{"compound": "regular gallium-oxygen bond near the interface of amorphous Al₂O₃ on amorphous In₃GaZn₂O₈", "system": "0.4 Å into the amorphous Al2O3 from interface 1, total charge 0, reaction: Ga-O + HF → Ga-F + H-O", "method": "r2SCAN+rVV10", "remark": "one path at one site in one model; the end is hardly a minimum; not checked against measurements", "reverse barrier [eV]": 0.02, "reaction energy (final less initial state) [eV]": 0.22}
{"compound": "single Ta-for-Cu substitution in the uppermost atomic plane of Cu(100)", "method": "r2SCAN+rVV10 on rescaled rev-vdW-DF2 geometries", "remark": "the same calculation in rev-vdW-DF2 missed its lab check on pure metals", "substitution energy (Ta taken from solid Ta, Cu returned to solid Cu) [eV]": 2.08, "segregation energy (from the like site 5.4 Å deep, negative if this site is favored) [eV]": 0.86}